DFT results

An ordered monolayer of the phosphonic acid C12H27O3P (R-PO(OH)2 → RPO3* + H2, R = dodecyl) on clean nickel (111) surface (3.85 molecules per square nanometre, with 1 in the computational cell) was studied in optB88-vdW on rev-vdW-DF2 geometries (remark: not checked against measurements; uncertain by about 0.2 μB), where its adsorption-induced change in the spin magnetic moment of the ferromagnetic slab equals 0.6 μB per molecule.